Calculations on C18H14N2 in C2/c, no. 15 with r2SCAN+rVV10 yield an energy above the convex hull of 217 meV atom⁻¹, a cohesive energy E_c of 5.27 eV/atom and a ρ of 1.33 g cm⁻³.